First-principles data

ωB97M-V//r²SCAN+rVV10 predicts that the etch step (*Ge)2(*GeH)SiH + HCl(g) → (*Ge)(*GeH)SiHCl + *GeH (HCl breaking the Si-Ge back bond; Ge in place of three of the site's Si neighbours) on mono-H-terminated Si(100)-(2×1) (one H bonded to each dimer atom) (in-plane supercell area: 1.18 nm2) (remark: r2SCAN+rVV10 missed its lab check on barriers; a lower path may exist; other bonds change too) has an activation barrier (from the adsorbed state) of 1.41 eV, a transition-state energy (relative to the separated reactants) of 1.22 eV and an overall barrier (largest rise from any state to a later one) of 1.42 eV.

RPBE//r²SCAN+rVV10 predicts that the etch step (*O)3Si(OH) + COF2(g) → (*O)3SiF + COF(OH)(g) (COF2 replacing OH) on OH-covered SiO2 (101) surface (α-cristobalite model) with 4.9 (Si-O)3Si-OH groups per nm² (in-plane supercell area: 1.63 nm2) (remark: r2SCAN+rVV10 missed its lab check on barriers) has an activation barrier (from the adsorbed state) of 1.44 eV, a transition-state energy (relative to the separated reactants) of 1.42 eV and a reverse barrier (from the adsorbed products) of 2.38 eV.